Computed values

Ir(111) slab with a p(2×2) array of O adatoms in threefold fcc positions (¼ monolayer), surface Ir atom (bonded to 9 Ir, and to Cl of the adsorbate; 1.2 Å below the adsorbate-free surface's top heavy atom) beside intact adsorbed HCl, coverage = 0.98/nm2 by PBEsol ΔSCF on r2SCAN+rVV10 geometries (remark: at best metastable, as a reacted form is lower) -> Ir 4f7/2 BE (vs. E<sub>F</sub>, one-point calibration to experiment) 60.36 eV, Ir 4f7/2 BE shift from the substrate signal -0.44 eV